## Zr2Ta2Rh [I4/mmm]
DFT (r2SCAN) results
nearest neighbours (Ta–Ta): 2.80 Å
nearest neighbours (Zr–Rh): 2.86 Å

## IrAlSi [Pmn21]
DFT (r2SCAN) results
nearest neighbours (Ir–Si): 2.39 Å
nearest neighbours (Ir–Al): 2.57 Å

## Rb4ScTe8Y3 [R-3m, No. 166]
r²SCAN+rVV10 results
nearest neighbours (Sc–Te): 3.00 Å
nearest neighbours (Y–Te): 3.09 Å
nearest neighbours (Rb–Te): 3.58 Å

## InMg2Pd3Y3 [Amm2, No. 38]
DFT (r2SCAN) results
nearest neighbours (Mg–Pd): 2.69 Å
nearest neighbours (Pd–In): 2.79 Å
nearest neighbours (Y–Pd): 3.01 Å

## C13H9Cl2NO3S [P-1, No. 2]
r²SCAN+rVV10 results
nearest neighbours (H–N): 1.02 Å
nearest neighbours (C–H): 1.08 Å
nearest neighbours (C–O): 1.21 Å
nearest neighbours (C–C): 1.38 Å
nearest neighbours (O–S): 1.43 Å
nearest neighbours (C–Cl): 1.73 Å

## NbTe5 [Cmcm]
r²SCAN+rVV10 results
nearest neighbours (Te–Te): 2.70 Å
nearest neighbours (Nb–Te): 2.87 Å

## FePd8Pt2 [C2/m, No. 12]
DFT (r2SCAN) results
nearest neighbours (Fe–Pd): 2.69 Å
nearest neighbours (Pd–Pd): 2.69 Å
nearest neighbours (Pt–Pt): 2.74 Å

## Ag2Ba3Mg9 [Immm, No. 71]
DFT (r2SCAN) results
nearest neighbours (Mg–Ag): 2.86 Å
nearest neighbours (Mg–Mg): 2.93 Å
nearest neighbours (Ba–Mg): 3.57 Å
nearest neighbours (Ba–Ag): 3.68 Å

## Lu4MnS7 [Cm]
DFT (r2SCAN) results
nearest neighbours (Mn–S): 2.53 Å
nearest neighbours (Lu–S): 2.60 Å

## C2SiV3 [P63/mmc, No. 194]
DFT (r2SCAN) results
nearest neighbours (V–C): 2.01 Å
nearest neighbours (V–Si): 2.56 Å

## Fe7O8 [P-1]
r²SCAN+U results
nearest neighbours (Fe–O): 2.00 Å

## CsI4MgNa [P21/m, No. 11]
r²SCAN+rVV10 results
nearest neighbours (Mg–I): 2.69 Å
nearest neighbours (Na–I): 3.09 Å
nearest neighbours (Cs–I): 3.72 Å

## FeLa3 [Cmcm, No. 63]
DFT (r2SCAN) results
nearest neighbours (La–Fe): 2.97 Å

## Rh3Sc2Zn2 [C2/m, No. 12]
DFT (r2SCAN) results
nearest neighbours (Rh–Zn): 2.55 Å
nearest neighbours (Sc–Rh): 2.67 Å

## Ac2N6NpPu [P21/c, No. 14]
DFT (r2SCAN) results
nearest neighbours (Pu–N): 1.95 Å
nearest neighbours (Np–N): 2.01 Å
nearest neighbours (Ac–N): 2.63 Å

## ScNb5C5 [C2/m]
DFT (r2SCAN) results
nearest neighbours (Nb–C): 2.12 Å
nearest neighbours (Sc–C): 2.26 Å

## F4Tl [C2/m, No. 12]
r²SCAN+rVV10 results
nearest neighbours (F–F): 1.41 Å
nearest neighbours (Tl–F): 2.16 Å

## Ba2C2I [P-1, No. 2]
r²SCAN+rVV10 results
nearest neighbours (C–C): 1.28 Å
nearest neighbours (Ba–C): 2.76 Å
nearest neighbours (Ba–I): 3.59 Å

## ordered Ta0.75Nb0.25Mo [P4/mmm, No. 123]
DFT (r2SCAN) results
nearest neighbours (Nb–Mo): 2.78 Å
nearest neighbours (Ta–Mo): 2.78 Å

## ordered Rb0.5K0.5FeBr4 [P-1, No. 2]
r²SCAN+U+rVV10 results
nearest neighbours (Fe–Br): 2.35 Å
nearest neighbours (K–Br): 3.24 Å
nearest neighbours (Rb–Br): 3.37 Å

## LaTlZn [P63/mmc, No. 194]
DFT (r2SCAN) results
nearest neighbours (Zn–Tl): 2.75 Å
nearest neighbours (La–Zn): 3.40 Å

## Al2BaPd3 [P6/mmm, No. 191]
DFT (r2SCAN) results
nearest neighbours (Pd–Al): 2.59 Å
nearest neighbours (Ba–Al): 3.37 Å

## Cl5CrRb2 [P4/mmm, No. 123]
r²SCAN+U+rVV10 results
nearest neighbours (Cr–Cl): 2.34 Å
nearest neighbours (Rb–Cl): 3.43 Å

## Ca2Cd3O5 [C2/m, No. 12]
DFT (r2SCAN) results
nearest neighbours (Cd–O): 2.34 Å
nearest neighbours (Ca–O): 2.35 Å

## Ir2Mg5Sr [Immm, No. 71]
DFT (r2SCAN) results
nearest neighbours (Mg–Ir): 2.55 Å
nearest neighbours (Sr–Ir): 3.34 Å

## Ag3Ca2 [R-3m, No. 166]
DFT (r2SCAN) results
nearest neighbours (Ag–Ag): 2.77 Å
nearest neighbours (Ca–Ag): 3.11 Å

## In4IrLa2Pt [Amm2, No. 38]
DFT (r2SCAN) results
nearest neighbours (Pt–In): 2.80 Å
nearest neighbours (Ir–In): 2.81 Å
nearest neighbours (La–Ir): 2.93 Å
nearest neighbours (La–Pt): 3.01 Å

## O7UY3 [Cmcm, No. 63]
r²SCAN+U results
nearest neighbours (U–O): 2.10 Å
nearest neighbours (Y–O): 2.23 Å

## AuKPuSe3 [Cmcm, No. 63]
r²SCAN+rVV10 results
nearest neighbours (Au–Se): 2.54 Å
nearest neighbours (Pu–Se): 2.86 Å
nearest neighbours (K–Se): 3.31 Å

## C26H24N2O4 [P-1, No. 2]
r²SCAN+rVV10 results
nearest neighbours (H–O): 1.06 Å
nearest neighbours (C–H): 1.08 Å
nearest neighbours (C–O): 1.23 Å
nearest neighbours (C–N): 1.33 Å
nearest neighbours (C–C): 1.38 Å

## Al6Au3La2 [P-62m, No. 189]
DFT (r2SCAN) results
nearest neighbours (Au–Al): 2.55 Å
nearest neighbours (La–Au): 3.30 Å

## In5Ti2Cl12 [C2/m]
r²SCAN+U+rVV10 results
nearest neighbours (Ti–Cl): 2.33 Å
nearest neighbours (In–Cl): 2.72 Å